Ti2MoCu (P4/mmm), (110) surface, 4.5 Å film by r²SCAN+SOC (remark: doubtful: it includes the strain energy of another functional's geometry) -> surface energy per unit area 2.11 J/m²
BiSbTe3 (#31), Zr incorporated on the Bi sublattice (6-fold site), on 1 of 8 sublattice sites by r²SCAN+D3(BJ) -> a-axis length 4.333 angstrom, unit-cell parameter b 12.74 angstrom, unit-cell parameter c 12.15 angstrom, average of the 6 shortest interatomic distances from the doping site 3.005 angstrom, change in cell volume per atom -2.187 %
SnPt3S4Se4 (Cm), sheet, 1 layer by r²SCAN+D3(BJ) -> enthalpy of formation -0.40 eV per atom
LiH3O2 (C2/m), neutral H vacancy (site 1 of 2), 48-atom cell, from the pure elements by TM (remark: doubtful: it includes the strain energy of another functional's geometry) -> formation energy 2.72 eV
CsRbCd2P2 (#164), C incorporated on the P sublattice, on 1 of 8 sublattice sites by r²SCAN -> a-axis length 4.351 angstrom, unit-cell parameter c 11.22 angstrom, average of the 3 shortest interatomic distances from the doping site 2.213 angstrom, change in cell volume per atom -2.396 %
(110) Ca5Ag surface (#123), film thickness 10.6 Å by PBEsol (remark: doubtful) -> near-Fermi-level density of states (DOS, window half-width ≈ 0.2 eV) 1.094 states/eV per atom
ordered In0.125Ga0.875P (#38) by LDA -> computed widest band gap in the vicinity of the Fermi level 1.308 eV, computed gap between the highest occupied and lowest unoccupied levels 1.308 eV
AgHS (Aem2), sheet, 4 layers by LDA -> CBM depth below vacuum 3.77 eV